Within r²SCAN, the recoil ejection of S from the surface of initially bare Mo(100), then modified (added S: 1.3 per nm²) (kick along the outward normal to the S atom, which has 5 S-Mo bonds to the surface and is outermost, 0.79 nm² cell at 0 K) is found to have a mean sulfur-molybdenum bond length to the surface before the kick of 2.61 angstrom, an initial Bader charge of the S recoil atom of -0.93 e and a mean Bader charge ⟨q_Mo⟩ of its bonding partners before the recoil of 0.14 e.